[GFN1-xTB (tight binding)] tetragonal Ge2Si [I-4m2, tetragonal] (remark: doubtful): mean electron effective mass = 0.28 m_e
[DFT-PBEsol] Al2S3 [Cc], on the lattice of Ga2S3 (remark: doubtful): mean electron effective mass = 0.30 m_e
[DFT (LDA)] orthorhombic WCdSr2O6 [Imm2, orthorhombic] (remark: doubtful): mean electron effective mass = 1.93 m_e
[PBEsol+D3] orthorhombic HgCdPCl [Pmm2, orthorhombic], (010) biaxial strain, ε = -2.4%: mean electron effective mass = 0.16 m_e